| Formula | Space group | Case | Method | Result |
|---|---|---|---|---|
| Ni6PtGe4 | P3m1 | In substituting for Ge (site 1 of 4), 1 in 12 | DFT (PBEsol) | DOS within ~0.4 eV of E_F 0.568 states/eV per atom |
| MoNbTe8V2 | No. 25 | neutral vanadium vacancy (site 2 of 2), 24-atom supercell | r2SCAN+rVV10 | DOS within ~0.4 eV of E_F 0.545 states/eV per atom; spin polarization around the Fermi energy 25.75 %; highest spin magnetic moment among all atomic sites 1.093 Bohr magnetons |
| MgZnAl | P31m | neutral Zn vacancy (next to 6 Al and 3 Mg), 27-atom cell | optB88-vdW | DOS within ~0.4 eV of E_F 0.359 states/eV per atom |
| iridium monoboride (IrB) | No. 63 | - | DFT-LDA | DOS within ~0.4 eV of E_F 0.143 states/eV per atom |